Simulation summary

amorphous phase of InGaZnO₄ (270 K/ps quench), In atom (bonded to 6 O; 3.53 Å from the defect) at an O vacancy holding two H (charge 0; as two H on metals; the missing O was bonded to 2 In, 1 Ga and 1 Zn; nearest metals Ga at 1.8 Å, In at 2.2 Å, In at 2.3 Å, Zn at 2.3 Å and In at 3.6 Å); LAK on r2SCAN geometries (remark: such values missed their lab check, which had only other elements; a learned potential made the glass); quadrupole coupling C_Q of ¹¹⁵In -220 MHz
a-In–Ga–Zn–O with cation ratio In:Ga:Zn = 5:1:3, In atom (with a share of the trapped electrons; neighbours O at 2.17, 2.21 and 2.30 Å; nearest metal In at 2.94 Å; 1.35 Å from the defect) at an O vacancy (charge 0; the missing O was bonded to 2 In and 1 Zn; nearest metals In at 1.4 Å, In at 2.1 Å, Zn at 2.2 Å, In at 3.2 Å and Zn at 3.3 Å); DFT (r2SCAN) (remark: such values missed their lab check, which had only other elements; a learned potential made the glass); quadrupole coupling C_Q of ¹¹⁵In 195 MHz; field-gradient asymmetry η 0.59
a-In–Ga–Zn–O with cation ratio In:Ga:Zn = 10:1:1, In atom (with a share of the trapped electrons; neighbours O at 2.18, 2.22, 2.24, 2.30 and 2.63 Å; nearest metal In at 3.15 Å; 1.86 Å from the defect) at an O vacancy (charge 0; the missing O was bonded to 2 In and 1 Zn; nearest metals In at 1.7 Å, In at 1.9 Å, Zn at 2.1 Å, In at 3.4 Å and In at 3.5 Å); HSE06 on r2SCAN geometries (remark: such values missed their lab check, which had only other elements; a learned potential made the glass; it may ionize in a larger cell); quadrupole coupling C_Q of ¹¹⁵In -110 MHz; field-gradient asymmetry η 0.72
amorphous In-Ga-Zn oxide (In:Ga:Zn = 4:2:3), In atom (bonded to 5 O; 3.03 Å from the defect) at an O vacancy (charge +2; the missing O was bonded to 2 In, 1 Ga and 1 Zn; nearest metals Ga at 2.1 Å, In at 2.4 Å, In at 2.5 Å, Zn at 2.7 Å and In at 3.0 Å); HSE06 on r2SCAN geometries (remark: such values missed their lab check, which had only other elements; a learned potential made the glass); quadrupole coupling C_Q of ¹¹⁵In -307 MHz
a-InZnO (In:Zn = 5:1), In atom (bonded to 5 O; to 4 O without the defect; 3.95 Å from the defect) at an O vacancy (charge +2; the missing O was bonded to 4 In; nearest metals In at 2.1 Å, In at 2.2 Å, In at 2.4 Å, In at 2.8 Å and In at 3.6 Å); LAK on r2SCAN geometries (remark: such values missed their lab check, which had only other elements; a learned potential made the glass; the sign means little, as η is near 1); quadrupole coupling C_Q of ¹¹⁵In 132 MHz
am-In₂O₃, In atom (bonded to 5 O; 3.35 Å from the defect) at an O vacancy holding one H (charge +1; as H on metal; the missing O was bonded to 3 In; nearest metals In at 1.9 Å, In at 2.3 Å, In at 2.4 Å, In at 3.4 Å and In at 4.0 Å); DFT (r2SCAN) (remark: such values missed their lab check, which had only other elements; a learned potential made the glass; the sign means little, as η is near 1); quadrupole coupling C_Q of ¹¹⁵In 182 MHz; field-gradient asymmetry η 0.97
a-In–Ga–Zn–O with cation ratio In:Ga:Zn = 2:1:1, In atom (bonded to 5 O at 2.13 to 2.31 Å), undefected host, quenched structure no. 5; LAK on r2SCAN geometries (remark: such values missed their lab check, which had only other elements; a learned potential made the glass); quadrupole coupling C_Q of ¹¹⁵In 98 MHz
a-InGaO (In:Ga = 1:1), In atom (bonded to 6 O at 2.12 to 2.37 Å), undefected host, quenched structure no. 4; LAK on r2SCAN geometries (remark: such values missed their lab check, which had only other elements; a learned potential made the glass); quadrupole coupling C_Q of ¹¹⁵In -173 MHz